Simulation summary

MnZn4 (space group C2/m, #12) by r²SCAN with spin–orbit coupling → MAE density 0.056 MJ/m³, E_MCA 0.025 meV per magnetic atom
Y2Ru3Ir (space group R-3m, #166), Mössbauer hyperfine parameters of 193Ir by r²SCAN → Ir Mössbauer ΔE_Q -2.61 mm/s, electric field gradient V_zz at Ir -16.9 ×10²¹ V/m², η_Q(Ir) 0.00